6-fold site of α-AlF$_{3}$(01$\bar{1}$2), ligand transfer F* + SiCl(CH3)3 → Cl* + SiF(CH3)3, which hands Cl to a top Al atom (originally bonded to 6 F), lateral cell area of 1.92 nm²
functional: r2SCAN+rVV10
interatomic Cl-Al distance in the activated complex (bond made by the reaction): 2.24 angstrom
interatomic Si-F distance in the activated complex (bond made by the reaction): 2.22 angstrom
silicon-chlorine distance in the transition-state geometry, for the bond that breaks: 2.61 angstrom
fluorine-aluminum distance in the transition-state geometry, for the bond that breaks: 2.91 angstrom
ω$_{imag}$ at the TS, lower bound on its absolute value: 140 cm⁻¹